First-principles data

## CsKIn2Pb2 in P4mm, neutral Cs interstitial, 24-atom cell, from the pure elements
hybrid DFT (HSE06) results
remark: doubtful: it includes the strain energy of another functional's geometry
energy of formation: 0.96 eV

## CsThS2F in P21/m
HSEsol results
computed band-gap energy: 3.83 eV

## MgGa2SiN4 in I-42m, Cd substituting for Ga, 1 in 10
hybrid DFT (HSE06) results
computed largest spacing between adjacent energy levels near the Fermi level: 3.259 eV
total spin moment per cell: 1 Bohr magnetons
largest local magnetic moment (spin contribution): 0.149 Bohr magnetons

## Ba3FeO4 in R-3c, Ga-for-Fe substitution, 1 of 4 replaced
mTASK results
largest local magnetic moment (spin contribution): 3.570 Bohr magnetons

## Ti6CoIn2 in P-62m, Pb-for-In substitution, 1 of 6 replaced
DFT-PBEsol results
ΔE_sub: -0.01 eV

## SrCaGe (10-10) in P-62m, slab thickness = 13.9 Å
AM05 results
remark: doubtful: it includes the strain energy of another functional's geometry
surface energy γ: 0.82 J/m²

## MgHg2ZnS4 in R3m, In substituting for Zn, 1 in 4
hybrid DFT (HSE06) results
remark: doubtful: it includes the strain energy of another functional's geometry
ΔE_sub: 1.25 eV

## CoV in Pm-3m
DFT (r2SCAN) results
atomic volume: 12.1 A^3/atom

## NbVCu4 in C2/m
BEEF-vdW results
atomic volume: 13.4 A^3/atom

## BaLaAl2Ge2 in P-3m1
DFT-PBEsol results
C33: 83.56 GPa
C44: 48.85 GPa
ν (Hill average): 0.200
polycrystalline P-wave velocity: 4.808 km s⁻¹
transverse wave speed c_T in a polycrystalline solid: 2.946 km s⁻¹
Debye temperature from elastic wave velocities: 331.1 K

## CoNi4Ag3 in Cmmm
DFT (LDA) results
remark: doubtful: the cell and its end members may not have kept one structure
Ni5Ag3–Co5Ag3 mixing energy (Cmmm endmembers as reference): -8.515 meV per atom

## MgHfAs2 (11-20) in R3m, slab thickness = 9.5 Å
r²SCAN+SOC results
computed band-gap energy: 0.00 eV

## LaIr3Pt2 in P6/mmm
DFT (r2SCAN) results
a-axis lattice constant: 5.365 angstrom
c: 4.347 angstrom

## Sr3SSe2 (0 1 0) in Immm, slab thickness = 12.3 Å
hybrid DFT (HSE06) results
surface energy γ: 0.37 J/m²

## PdCu2In in P4/mmm, neutral Cu-on-Pd antisite, 32-atom cell
DFT (r2SCAN) results
D(E) averaged from about 0.4 eV below to about 0.4 eV above E_F: 0.353 states/eV per atom

## La2IrPd in P4/mmm, (110) surface, 10.1 Å film
r²SCAN+SOC results
E_vac − E_F: 2.65 eV

## AuCu2In in I-4m2, Pt-for-Au substitution, 1 of 9 replaced
PET-OMat-S (machine-learned potential) results
ΔE_sub: -0.65 eV

## CsAuTe (0 0 1) in Pmma, slab thickness = 7.3 Å
PBEsol+D3(BJ) results
remark: doubtful: it includes the strain energy of another functional's geometry
surface energy γ: 0.28 J/m²

## Rh2Ga2Ge in P-3m1, neutral Ge-site vacancy, supercell of 30 atoms
PBEsol+DMFT results
largest local d moment surviving at long times in the paramagnet: 0.057 Bohr magnetons
max. instantaneous d moment: 1.173 Bohr magnetons

## Y4ScSe4 in I4/m, Lu-for-Y substitution, 1 of 16 replaced
DFT (r2SCAN) results
ΔE_sub: 0.43 eV

## RuRh2Pt in I-4m2, neutral Pt-on-Ru antisite defect, 32-site supercell, all Δμ = 0 relative to the elemental phases
DFT-PBEsol results
energy of formation: -0.22 eV

## Pd5CuSn2 in Pbam, neutral Pd-site vacancy (site 2 of 3), supercell of 32 atoms
r²SCAN+SOC results
D(E) averaged from about 0.4 eV below to about 0.4 eV above E_F: 0.353 states/eV per atom

## LaPbO in P4/nmm
SevenNet-0 (machine-learned potential) results
K_0: 51 GPa

## MnVB6 in Cm
DFT (r2SCAN) results
atomic volume: 7.5 A^3/atom